[r²SCAN+rVV10] 1T-TaS2 [P-3m1]: elastic constant (C11) = 183 GPa, elastic constant (C12) = 37.6 GPa, elastic constant (C13) = 11.9 GPa, elastic constant (C33) = 48.3 GPa, elastic constant (C44) = 15.4 GPa, elastic constant (C14) = -6.2 GPa
[r2SCAN meta-GGA] Ta4Cu3 [P6/mmm, No. 191]: formation energy = 0.02 eV per atom